Calculated properties

Calculations on HfMoS2TeSe (Imm2) with HSE06 (remark: doubtful: it includes the strain energy of another functional's geometry) yield an energy of mixing from Hf2S2TeSe and Mo2S2TeSe in the Imm2 structure of 121.4 meV/atom.

Calculations on Sb-site Hf (3-fold site) in stibnite Sb2S3 (Pnma) (1 in every 16 substituted) with rVV10 (remark: doubtful) yield a substitution energy of -2.61 eV.